Simulation summary

Calculations on La₂Ni₂O₅ in C2/c, No. 15 (P = 6 GPa) with TM yield a magnetic moment per atom of 0.21 μB/atom. With rVV10, we obtain for H₇NPb₂S in Cc, No. 9 a formation enthalpy of -0.05 eV atom⁻¹. Calculations on O₉Pb₃RuTiZr in Amm2, No. 38 ((100)-plane biaxial strain: +1.2%) with r2SCAN+rVV10 yield a D(E) averaged from about 0.4 eV below to about 0.4 eV above EF of 0.122 states/eV per atom, an electron spin polarization in an energy window around EF of -90.62 %, a highest spin magnetic moment among all atomic sites of 1.216 Bohr magnetons, a strain energy of 2.937 meV atom⁻¹ and a ⟨σ∥⟩ (tension positive) of 2.887 GPa. Calculations on orthorhombic tridymite (O₂Si) in C222₁, No. 20 (+2% strain along [100], no Poisson relaxation) with DFT-PBEsol (remark: doubtful) yield a hole eff. mass (directional harmonic avg.) of 2.296 m₀. With GW (G₀W₀@r2SCAN), we obtain for Y4LaIn3O12 in P-1 a theoretical energy gap of 4.38 eV. With DFT-r2SCAN, we obtain for Cd₅S₇TeZn₃ in Cm, No. 8 a formation enthalpy of -0.79 eV atom⁻¹. With DFT (LDA), we obtain for Al₃Fe₄Mn in P4/mmm, No. 123 (uniaxially strained by -1% along [001]) (remark: doubtful) a D(E) averaged from about 0.2 eV below to about 0.2 eV above EF of 0.924 states/eV per atom, an electron spin polarization in an energy window around EF of 58.95 %, a highest spin magnetic moment among all atomic sites of 1.464 Bohr magnetons, a MCA energy (positive for easy-axis anisotropy) of 0.022 meV atom⁻¹, a magnetocrystalline anisotropy energy per unit volume (positive values favor an easy axis) of 0.328 MJ/m³ and a M_orb for the most magnetic atomic species of 0.019 Bohr magnetons. With DFT-PBEsol, we obtain for Ti₅Zn₃ in Cmmm, No. 65 a lowest zone-center optical phonon frequency (negative if imaginary) of 84.23 cm-1. With vdW-DF3-opt1, we obtain for NbSbTi in Pnma, No. 62 a D(E) averaged from about 0.4 eV below to about 0.4 eV above EF of 0.635 states/eV per atom. With LDA+SOC, we obtain for C₇Ge₈Si in P3m1, No. 156 (P = 1 GPa) a D(E) averaged from about 0.4 eV below to about 0.4 eV above EF of 0.244 states/eV per atom. Calculations on Al₂NbRh₂W in Imm2, No. 44 with DFT-PBEsol yield a V/N of 14.6 Å^3/atom. With vdW-DF, we obtain for CuGa₂Sc₄Zn in P4/mmm, No. 123 a theoretical energy gap of 0.00 eV.